Computed values

Formula	Symmetry	System	Functional	Calculated band gap Eg [eV]
NaMnO₂	P1̄, #2	at 4.5 GPa	DFT (PBE)	1.37
HfNb₂N₃	I4/mmm, #139	+1% (110) biaxial strain	DFT (PBEsol)	0.00